Simulation summary

DFT-HSE06 gives Li on Mg's site in Mg2(BO3)F (space group Pnma) (site 4c at 0.13 0.25 0.57) (remark: further charges may be stable) a (0/−) level relative to the valence band maximum of 0.90 eV and a (0/−) level's depth below the conduction band minimum of 5.64 eV.